Calculated properties

Q: What does DFT (r2SCAN) give for the recoil ejection of Al from the surface of O/Al(111) at a coverage of 7.3 atoms/nm² (out-of-plane outward kick to Al, surface bonds 8 Al-Al and 2 Al-O, 0.70 Å below the highest atom, 0.83 nm² cell, T 0 K)?
A: The mean d_Al-Al to the surface prior to the kick is 2.86 Å, the mean d_Al-O to the surface prior to the kick is 1.82 Å, the Bader effective charge of the struck aluminum atom before momentum transfer is 1.40 e, the average Bader charge on the bonded Al neighbours prior to recoil is 0.51 e and the average Bader charge on the bonded O neighbours prior to recoil is -1.73 e.